DFT results

At the DFT (r2SCAN) level, ordered SrSn0.5Ge0.5 [P2_1/m, #11] shows an ε1 at 633 nm of 17 and a dielectric loss factor ε″ at 633 nm wavelength of 11.
At the DFT (r2SCAN) level, YbPtIn2 [Cmcm] shows an ε1 at 633 nm of -3.0 and a dielectric loss factor ε″ at 633 nm wavelength of 15.
At the DFT (r2SCAN) level, VNi9Al2 [P4/mmm, #123] shows an ε1 at 633 nm of -11 and a dielectric loss factor ε″ at 633 nm wavelength of 34.
According to DFT (r2SCAN), ordered BaPd2In0.5Ga1.5 [P-4m2, #115] has an ε1 at 633 nm of -10 and a dielectric loss factor ε″ at 633 nm wavelength of 11.
According to DFT (r2SCAN), V2Ni4Pt3 [C2/m, #12] has an ε1 at 633 nm of -12 and a dielectric loss factor ε″ at 633 nm wavelength of 48.
According to DFT (r2SCAN), Zr2Ag [P4/nmm, #129] has an ε1 at 633 nm of 1.1 and a dielectric loss factor ε″ at 633 nm wavelength of 18.
At the DFT (r2SCAN) level, CrRu2Zn [P4/mmm, #123] shows an ε1 at 633 nm of -4.0 and a dielectric loss factor ε″ at 633 nm wavelength of 39.
According to DFT (r2SCAN), Mg2Pd8Se [Immm, #71] has an ε1 at 633 nm of -2.8 and a dielectric loss factor ε″ at 633 nm wavelength of 19.